HSE06 hybrid DFT gives the (100) surface of Pb2OF2 (P42/nmc) (12.3 Å film) a surface energy of 0.25 J/m².
r2SCAN meta-GGA gives the (11-20) surface of Co3Cu (R-3m) (6.1 Å film) a surface energy of 2.38 J/m².
AM05 gives TiSiGe (No. 43) a density of states within about 0.4 eV of the Fermi level of 0.367 states/eV per atom.
optPBE-vdW predicts that neutral antisite arsenic on the sulfur sublattice (site 2 of 2) in Y8As3PS4 (No. 166) (pure-element reservoirs, 32-atom supercell) (remark: doubtful: it includes the strain energy of another functional's geometry) has a defect formation energy of 1.15 eV.
PET-OMat-S (machine-learned potential) predicts that neutral antisite iridium on the indium sublattice in IrIn2 (No. 225) (supercell of 24 atoms, under iridium-rich conditions) has a defect formation energy of 1.20 eV.
GGA-PBEsol gives Ca3Pt4Ga2 (C2/m) a lowest optical phonon at the zone centre (negative if imaginary) of 53.84 cm⁻¹.
HISS gives phosphorus on the arsenic site (site 4 of 7) in Ga4Al3As7 (No. 44) (1 of 14 replaced) a calculated widest gap near the Fermi level of 2.266 eV and a calculated gap between filled and empty levels of 2.266 eV.
GGA-PBEsol gives PtNb2S4Se2 (No. 12) a density of states within about 0.2 eV of the Fermi level of 0.186 states/eV per atom.
HSE06 hybrid DFT gives CuNiV2O7 (Cc) a mean electron mass of 3.18 electron masses.
GGA-PBEsol gives Zr4Ti4Zn4Ga3Si (No. 23) a density of 6.702 g/cm³, a mean distance to the nearest neighbour of 2.803 Å, a lattice constant a of 5.824 Å, a lattice constant b of 7.708 Å, a lattice constant c of 11.65 Å and a mean distance from Ga to its 12 nearest neighbours of 2.855 Å.
r2SCAN meta-GGA gives Y3FeAl3Sn2 (No. 189) a volume of 21.5 Å³ per atom.
r2SCAN-L gives VIr2Co (No. 123) a density of states within about 0.4 eV of the Fermi level of 0.704 states/eV per atom.
r2SCAN meta-GGA predicts that CoCuAu4Sn8 (No. 2) has a density of states within about 0.4 eV of the Fermi level of 0.399 states/eV per atom and an energy of mixing from CoAu2Sn4 and CuAu2Sn4 in the C2/m structure of -2.491 meV/atom.
GGA-PBEsol predicts that the (10-10) surface plane of Co3AuSn2 (No. 164) (film thickness 3.7 Å) has a surface energy of 1.34 J/m².
HSE06 hybrid DFT gives the (100) surface plane of MgCdSSe (No. 31) (film thickness 4.2 Å) an ionization potential of 6.84 eV.
LDA+U predicts that the (0001) surface plane of PuCl3 (No. 176) (film thickness 8.3 Å) (remark: doubtful) has a work function of 6.16 eV.